Computed values

W2TaMo2N5 (space group P3m1, trigonal)
functional: PBEsol
resistivity at 300 K: 39 μΩ cm

Ga4Pt2CaSr (space group Amm2, orthorhombic)
functional: r2SCAN
resistivity at 300 K: 27 μΩ cm

AlCu5 (space group P-62m, hexagonal)
functional: PBEsol
resistivity at 300 K: 4 μΩ cm

dicobalt carbide (space group Pnnm, orthorhombic)
functional: r2SCAN
resistivity at 300 K: 12 μΩ cm

Ni2CuLa2 (space group Immm, orthorhombic)
functional: PBEsol
resistivity at 300 K: 64 μΩ cm

Ga2Al4Ca3 (space group P-62m, hexagonal)
functional: r2SCAN
resistivity at 300 K: 32 μΩ cm

Ga3Cu2Ca (space group P6/mmm, hexagonal)
functional: PBEsol
resistivity at 300 K: 11 μΩ cm

SnAu5 (space group C2, monoclinic)
functional: PBEsol
resistivity at 300 K: 13 μΩ cm

InMo4B2P (space group P-6m2, hexagonal)
functional: r2SCAN
resistivity at 300 K: 31 μΩ cm

TiTa2N3 (space group P-62c, hexagonal)
functional: PBEsol
resistivity at 300 K: 22 μΩ cm

Ta2W5Nb (space group I4/mmm, tetragonal)
functional: PBEsol
resistivity at 300 K: 4 μΩ cm

Ir2NbTiY (space group I-4m2, tetragonal)
functional: PBEsol
resistivity at 300 K: 24 μΩ cm

Ga3Y4In (space group P4/mmm, tetragonal)
functional: r2SCAN
resistivity at 300 K: 28 μΩ cm

CuY2Lu (space group P4/mmm, tetragonal)
functional: PBEsol
resistivity at 300 K: 54 μΩ cm

Ga2NAs (space group P3m1), -0.5% biaxial strain in the (0001) plane
functional: PBEsol
resistivity at 300 K: 39 μΩ cm

MgAuSb (space group F-43m), on the lattice of MgPtSb
functional: r2SCAN
remark: doubtful
resistivity at 300 K: 29 μΩ cm

Hf3CN2 (space group P-62m, hexagonal), constrained to the Nb3CN2 lattice
functional: r2SCAN
resistivity at 300 K: 56 μΩ cm

InV4C2As (space group P-6m2, hexagonal)
functional: r2SCAN
resistivity at 300 K: 45 μΩ cm

TiNbTa2N4 (space group Pmm2, orthorhombic)
functional: PBEsol
resistivity at 300 K: 25 μΩ cm

AlRh3 (space group P4/mbm, tetragonal)
functional: PBEsol
resistivity at 300 K: 18 μΩ cm

Mo2YSi2C (space group P4/mmm, tetragonal)
functional: PBEsol
resistivity at 300 K: 51 μΩ cm

AlWMo2 (space group Fm-3m, cubic)
functional: PBEsol
resistivity at 300 K: 18 μΩ cm

Al3RhTi2 (space group P3m1, trigonal)
functional: r2SCAN
resistivity at 300 K: 39 μΩ cm

TaTiN (space group P4/nmm, tetragonal)
functional: r2SCAN
resistivity at 300 K: 33 μΩ cm